formula & system & functional & remark & ionisation energy (mean of both faces) [eV] & electron affinity (mean of both faces) [eV] & calculated band gap (counting any surface states) [eV] \\
\hline
polar o-phase (Pca21) Hf₀.₅Zr₀.₅O₂ (110) film with 8 layers of metal ions and vacuum on both sides & both faces modified, each with 3 × (2 F replacing one O) per 37 Å² cell, Hf and Zr occupying alternate planes, polar along c & r²SCAN+rVV10 & not checked against measurements; it may have no barrier to the lower form; only metastable; the k-mesh can miss a band edge & 9.82 & 5.14 & 4.68 \\